DFT results

Within MS-B86bl, a neutral Mg vacancy (next to 9 Mg and 3 Ni) in Mg5Ni (P-62m) (36-atom cell) is found to have a N(E) within ~0.4 eV of EF of 0.473 states/eV per atom.
Ir5Rh4Co (P4/mmm) was studied in PBEsol, where its frequency of the lowest Γ-point optical mode (negative values denote imaginary frequencies) equals 62.00 cm^-1.
SrCaZn2Sn2 (P3m1, No. 156) was studied in PBEsol, where its B0 equals 45 GPa.
Within r2SCAN, IrBi2O6 (Pc, No. 7) is found to have a cell length a of 8.776 Å, a b lattice parameter of 5.219 Å, a c-axis length of 5.233 Å and an angle β between the conventional lattice vectors a and c of 106.2 degrees.
The In(Sn) defect in AgSn2Bi (P21/m, No. 11) (on 1 of 12 sublattice sites) was studied in PBEsol, where its N(E) within ~0.4 eV of EF equals 0.460 states/eV per atom.
Within r2SCAN, Ta2Nb5 (R-3m, No. 166) is found to have a cell length a of 4.669 Å, a c-axis length of 20.06 Å, a ρ of 10.87 g/cm³, an average nearest-neighbor distance of 2.850 Å and a closest atom–atom distance of 2.840 Å.
Within PBEsol, a (100)-oriented surface of La3B2N4 (Immm, No. 71) (d_slab = 3.6 Å) is found to have a N(E) within ~0.2 eV of EF of 0.508 states/eV per atom.
Sb substituting for Se in MgPbSSe (P2/m) (1 in 8) was studied in HSE06, where its calculated maximum bandgap in the neighbourhood of the Fermi energy equals 0.984 eV and its calculated occupied-unoccupied gap equals 0.000 eV.
Within MACE-MPA-0 (machine-learned potential), the V(O)[0] defect (next to 2 Bi) in BaBi4O6Cl2 (I4/mmm, No. 139) (pure-element reservoirs, 26-atom supercell) (remark: doubtful: it includes the strain energy of another functional's geometry) is found to have a ΔEf of 2.2 eV.
Within rVV10, a nanosheet of HgTeCl (P-1, No. 2) (N = 2 layers) is found to have a conduction band minimum below the vacuum level of 4.7 eV.
Within PBEsol, a (311)-oriented surface of body-centered cubic gold (d_slab = 9.3 Å) (remark: doubtful) is found to have a N(E) within ~0.2 eV of EF of 0.285 states/eV per atom.
Within r2SCAN, HfZr5FeAs2 (Amm2, No. 38) is found to have a ρ of 8.058 g/cm³, an average nearest-neighbor distance of 2.729 Å, a cell length a of 3.567 Å, a b lattice parameter of 13.04 Å, a c-axis length of 7.445 Å and an average distance between Zr and its 2 nearest neighbours of 2.689 Å.
Within HSE06, a (110) film of LaPt (about 13 Å thick, with Sc for the outermost La) is found to have a calculated bandgap of 0.0 eV.
The (100) surface of Cu8Si (I4/mmm) (3.8 Å film) was studied in r2SCAN, where its E_surf equals 1.8 J m-2.
Ag4Hg2Sn2SeS3Te4 (Cm) was studied in PBEsol, where its mixing energy relative to Ag2HgSnSe2Te2 and Ag2HgSnS2Te2 in the Fmm2 structure equals -0.231 meV per atom.
SrCd2As2 (P-3m1, No. 164) was studied in BLYP, where its calculated maximum bandgap in the neighbourhood of the Fermi energy equals 0.254 eV and its calculated occupied-unoccupied gap equals 0.254 eV.
Within ωB97X, RbLaTl2I6 (R3, No. 146) is found to have a calculated maximum bandgap in the neighbourhood of the Fermi energy of 8.141 eV and a calculated occupied-unoccupied gap of 8.141 eV.
A (110)-oriented surface of MgZrZn2 (Fm-3m, No. 225) (d_slab = 16.1 Å) was studied in AM05, where its N(E) within ~0.2 eV of EF equals 0.444 states/eV per atom.
Within PBEsol, Zn substituting for Co in Y5Co2Pt (Fmmm) (1 in 8) is found to have a N(E) within ~0.4 eV of EF of 1.016 states/eV per atom.
Within EAM (force field), Fe3CoPtNi5 (Pm, No. 6) is found to have an average volume per atom of 11 Å³ per atom.
Within PET-OMAD-S (machine-learned potential), the C(Si)[0] defect (site 1 of 3) in Hf2WSi3C6 (P3m1, No. 156) (pure-element reservoirs, 36-atom supercell) is found to have a ΔEf of 4.4 eV.
Pt3Ni3Ge2Si4 (Pmm2, No. 25) was studied in optB88-vdW, where its N(E) within ~0.4 eV of EF equals 0.295 states/eV per atom.
Zn substituting for Nb (site 1 of 3) in 4H-NbSe2 (P-6m2) (6.25% Zn) was studied in HSE06+D3(BJ) (remark: doubtful: the cell isn't fully relaxed), where its N(E) within ~0.4 eV of EF equals 0.457 states/eV per atom.
NbFe8Al3 (P3m1, No. 156) was studied in r2SCAN, where its cell length a equals 4.801 Å and its c-axis length equals 7.769 Å.